DFT results

[DFT-r2SCAN] HfTiIrPd (space group F-43m, cubic): 5d-projected electron count per Hf site in the occupied bands = 3.0, occupied Hf 5d band center relative to the Fermi level = -3.43 eV, 3d-projected electron count per Ti site in the occupied bands = 2.8, occupied Ti 3d band center relative to the Fermi level = -2.43 eV, 5d-projected electron count per Ir site in the occupied bands = 7.9, occupied Ir 5d band center relative to the Fermi level = -3.71 eV
[DFT-r2SCAN] YPdAs (space group P63mc): electric field gradient V_zz at Y = 0.46 ×10²¹ V/m², EFG asymmetry parameter η at the Y site = 0.00, electric field gradient V_zz at As = -2.81 ×10²¹ V/m², EFG asymmetry parameter η at the As site = 0.00, abs(C_Q) for As = 21.1 MHz, frequency of the uppermost As NQR line = 10.6 MHz